| formula | theory | length of the N–Si bond in the adsorbed state [angstrom] | length of the Si–Cl bond in the adsorbed state [angstrom] |
|---|---|---|---|
| SiClN(C(CH3)(NCH(CH3)2))(CH(CH3)2) adsorbed on Ni/Si-terminated NiSi(010) (axes b < a < c) | rev-vdW-DF2 | 1.76 | 2.13 |